Calculated properties

## tetragonal CoAgCu$_{4}$(110) surface (P4mm), slab thickness = 3.7 Å
r²SCAN results
density of states within about 0.2 eV of the Fermi energy: 0.424 states/eV per atom
max. atomic spin moment m$_{s}$: 2.072 μB